DFT results

Q: What does LC-ωPBE-D3(BJ)/SMD//B3LYP-D4 give for the aqueous cleavage of the Si-N bond of Si(OH)3-NH2 (a cluster model of silicon nitride) by NH2OH (by its O) (3 further explicit waters, etchant at 1 mol/L, associative path) (remark: this method missed its lab check; in ωB97M-V/SMD it lies below a neighboring minimum, so is no barrier from that side)?
A: The relative Gibbs energy of TS2 (hydrogen transfer, 25 °C, separated reactants as zero) is 14.4 kJ mol⁻¹.

Task: estimate the optB86b-vdW on r2SCAN geometries result for a neutral Ti vacancy in RuTi in Pm-3m (remark: not checked against measurements).
Answer: formation energy with μ_Ti = E_bulk(Ti) 3.44 eV

Q: What does transition-state theory on r2SCAN+rVV10 give for the etch step (*Si)2(*SiCl)Si• + CH2F2(g) → (*Si)2(*SiCl)SiF + CH2F(g) (the dangling bond taking F from CH2F2) on Cl-Si(100) surface (2×1, 1 Cl on each dimer atom) (1.18 nm² cell) (remark: this method missed its lab check on barriers; semilocal DFT tends to lower or remove radicals' barriers)?
A: The log10(r/s⁻¹) for barrier crossing per vacant site from the gas at 1 Torr and 25 °C is -5.5, the log10(r/s⁻¹) for barrier crossing per vacant site from the gas at 1 Torr and 250 °C is -1.7, the log10(r/s⁻¹) for barrier crossing per vacant site from the gas at 1 Torr and 600 °C is 0.5, the log10 of the rate constant in s⁻¹ for reaction from the adsorbed state at 25 °C is 1.7 and the log10 of the rate constant in s⁻¹ for reaction from the adsorbed state at 250 °C is 6.5.

Q: What does PBEsol (partly with r2SCAN force constants) + T-matrix and Boltzmann transport give for a chlorine-for-nitrogen substitution (Cl_N) in zinc-blende boron nitride (charge +2, no free-carrier scattering, 1e20 defects/cm³) (remark: the same calculation in r2SCAN missed its lab check on dopants that give free carriers; from a small supercell, whose images affect the defect strongly)?
A: The lattice thermal conductivity at 300 K with defect scattering from the mass difference only is 515 W/mK.

Q: What does r2SCAN on r2SCAN+rVV10 geometries give for one Ar atom in a-Si2N2O (remark: not checked against measurements; a learned potential made the glass; in some cells counted from a lower form of the glass)?
A: The energy barrier for diffusion along the easiest path through the glass (highest point minus lowest-energy site, median of 5 supercells) is 4.33 eV.

Q: What does r2SCAN on HSE06 geometries give for a native phosphorus interstitial (P_i) in gallium(III) phosphide (charge 0, spin 1/2, about Cs symmetry)?
A: The sum of Ga atomic spin populations is 0.12 electrons and the sum of P atomic spin populations is 0.88 electrons.

Q: What does TASK give for rock-salt tin arsenide in No. 225 (remark: not checked against measurements)?
A: The ballistic conductance per unit area across the (001) plane is 0.677 ×10¹⁵ S/m², the ballistic conductance per unit area across the (110) plane is 0.778 ×10¹⁵ S/m², the ballistic conductance per unit area across the (111) plane is 0.824 ×10¹⁵ S/m² and the average Sharvin conductance per unit area over all plane orientations is 0.766 ×10¹⁵ S/m².

Q: What does rev-vdW-DF2 give for Al(Me-amd)I2* → Al(Me-amd)I* + I* on the Al/Ni-terminated NiAl(110) surface (Me-amd: N,N'-dimethylacetamidinate) (remark: this method missed its lab check; an earlier saddle may be higher; the top lies below the separated reactants or products)?
A: The activation energy from the adsorbed reactant is -0.03 eV and the transition-state energy referenced to the vapor-phase reactant is -1.79 eV.